Simulation summary

HSE06 on r²SCAN geometries predicts that a Ga atom (bonded to 4 O; to 5 O without the defect; 2.14 Å from the defect) at an O vacancy holding one H (charge -1; as H on metal; the missing O was bonded to 1 In, 1 Ga and 1 Zn; nearest metals In at 1.8 Å, Zn at 1.9 Å, Ga at 2.1 Å, In at 2.7 Å and In at 3.5 Å) in amorphous InGaZnO4 (remark: such values missed their lab check; a learned potential made the glass; it may ionize in a larger cell; metals trap two of the electrons, and in HSE06 such forms are almost never as stable as charge +1) has a quadrupole coupling C_Q of ⁷¹Ga of 30.3 MHz.